Calculated properties

1. two-layer pseudowollastonite (CaSiO3) in C2/c, Fe substituting for Si (site 1 of 2), 1 in 6: TM net spin moment of the cell 3.998 μB, largest spin moment on one atom 2.973 μB
2. BaPt2InSn in P21/m: WC (remark: doubtful: it includes the strain energy of another functional's geometry) energy of formation -0.75 eV per atom